Calculated properties

[PET-OMat-S (machine-learned potential)] TiTaSi4 in F222, #22: volume = 14.4 Å³ per atom
[r2SCAN+rVV10] HfSSe in C2/m, #12 (remark: doubtful): electron effective mass = 0.50 electron masses
[GGA-PBEsol] NaNbN2 in R-3m, #166, +3% biaxial strain in the (0001) plane, other dimensions held (remark: doubtful): hole mass (harmonic mean over directions) = 0.300 m_e
[GGA-PBE] CoPd3Si8 in Pmmm, #47: density of states within about 0.4 eV of the Fermi level = 0.275 states/eV per atom